Calculated properties

Crystal, Space group, Case, Theory, Remark, Result
bcc molybdenum, -, "(001) in-plane biaxial strain of +2.4%, no out-of-plane cell relaxation", rSCAN, -, density of states within about 0.2 eV of the Fermi energy 0.591 states/eV per atom; mean Fermi velocity ⟨v_F⟩ 7.950 10⁵ m/s; elastic strain energy 34.97 meV/atom; mean in-plane stress (negative in compression) 13.97 GPa
trigonal Hf2Se8TiZr, P-3m1, "(0001) biaxial strain, ε = +1.2%", optB88-vdW, -, calculated energy band gap 0.16 eV
tetragonal C4Mo3Nb3, P4mm, "(001) biaxial strain, ε = +1.6%", GGA-PBEsol, -, density of states within about 0.2 eV of the Fermi energy 0.466 states/eV per atom; elastic strain energy 11.22 meV/atom; mean in-plane stress (negative in compression) 9.249 GPa
monoclinic As2S3Sb2Te3, Cm, -, PET-OMat-S+D3(BJ) (machine-learned potential), without LO-TO splitting, highest optical phonon frequency at Γ 251 cm-1